First-principles data

Calculations on gaseous Ge(CH2tBu)Cl3 (name: trichloro(neopentyl)germane) with PBE0-D3(BJ)//ωB97X-D3(BJ) (remark: not checked against measurements; the ion is at best metastable) yield an adiabatic ionization energy of 9.63 eV.